Simulation summary

TiPdSi2 (Pmn21) (fixed PdNiSi2 cell) was studied in PBEsol, where its DOS near EF (about ±0.2 eV) equals 0.399 states/eV per atom.
Within PBEsol, ZnMgO2 (P3m1) (uniaxially strained by +1.5% along [0001]) is found to have a calculated band gap of 1.66 eV. In the lab, Mg0.5Zn0.5O (alloy) shows a band gap of 4.5 eV (film).
Ag4V2O7 (silver pyrovanadate) (P-3m1) was studied in PBE+U, where its largest local spin magnetic moment μ_spin equals 0.000 Bohr magnetons.
A sheet of In2TeSe (+1% uniaxial strain in its plane, at right angles to a shortest lattice vector) was studied in PBEsol, where its frequency of the lowest Γ-point optical mode (negative values denote imaginary frequencies) equals 33.36 cm⁻¹.
Within PBEsol, B12PbSn (P4/mmm) is found to have a calculated direct gap Eg,dir of 0.763 eV.
Within rev-vdW-DF2, a 2D slab of PtS (platinum monosulfide) is found to have a DOS near EF (about ±0.2 eV) of 0.555 states/eV per atom.
HgMgCl4 (P-4m2) was studied in B3LYP, where its calculated direct gap Eg,dir equals 3.967 eV.
SnPb4Te5 (I4/mmm) was studied in PBE, where its effective mass of electrons equals 0.13 m0.
In2PAs (Pmm2) was studied in PBE, where its E_form equals -0.23 eV/atom.
hcp Cd (P63/mmc) (+2% biaxial strain in the (0001) plane, other dimensions held) was studied in PBE, where its DOS near EF (about ±0.2 eV) equals 0.317 states/eV per atom and its avg. in-plane stress (+ = tension) equals 2.079 GPa.
MnFe2CoNi8 (P4/mmm) (-4.5% uniaxial strain along [001]) was studied in MEAM (force field), where its E_strain equals 12.72 meV atom⁻¹ and its uniaxial normal stress (compression negative) equals -7.795 GPa.
Within MACE-MPA-0 (machine-learned potential), Si4GeCSn2 (Cm) is found to have an atomic volume of 21.2 Å^3/atom.
Within r2SCAN, CsAsF6 (cesium hexafluoroarsenate) (R-3) is found to have an atomic volume of 17.0 Å^3/atom.
Within PBEsol, Mg3PSb (P3m1) (at 6 GPa) is found to have an atomic volume of 20.4 Å^3/atom.
Within PBE0@PBE, SnGeS4 (I-4) (uniaxially strained by +1.6% along [100]) is found to have a calculated band gap of 3.79 eV.
GeSi2 (C2/c) (-3.6% equibiaxial strain in (001)) was studied in GFN1-xTB (tight binding), where its atomic volume equals 21.6 Å^3/atom.
Within MACE-MPA-0 (machine-learned potential), AlMo2W (Ama2) (uniaxially strained by +1.2% along [001]) is found to have an E_strain of 1.950 meV atom⁻¹ and a uniaxial normal stress (compression negative) of 3.347 GPa.
Within PET-MAD-S 1.6 (machine-learned potential), Sc2AlGaAs4 (P4/mmm) is found to have a frequency of the lowest Γ-point optical mode (negative values denote imaginary frequencies) of -40.26 cm⁻¹.
Within PBEsol, Cd3STe2 (P3m1) is found to have an atomic volume of 30.9 Å^3/atom.
Ba3BPO7 (P63mc) was studied in HSE06@PBE, where its calculated band gap equals 5.11 eV.
cubic tungstic oxide (+1% equibiaxial strain in (001)) was studied in PBE (remark: doubtful), where its effective mass of electrons equals 0.25 m0. Measurements on unstrained WO3 (P21/c) find an electron mass of 0.9 m_e (298 K, approximate value).
AlGaSb2 (R3m) (+1% equibiaxial strain in (0001)) was studied in PET-MAD-S 1.6 (machine-learned potential) (remark: without LO-TO splitting), where its maximum zone-center phonon frequency (no LO-TO splitting) equals 316 cm⁻¹.
Within LDA, SnRuSr2O6 (C2/m) (-1% equibiaxial strain in (100)) is found to have a calculated band gap of 0.00 eV.
MoAl (Cmmm) was studied in PBEsol, where its DOS near EF (about ±0.2 eV) equals 0.583 states/eV per atom.